Calculated properties

r²SCAN+rVV10 run on NiGaS2Cl (space group R3m) finished: rigidity modulus = 25 GPa, Young's modulus (Y) = 62 GPa
r²SCAN+U run on trigonal O7 Si2 Te1 (space group #163) finished: rigidity modulus = 54 GPa, Young's modulus (Y) = 130 GPa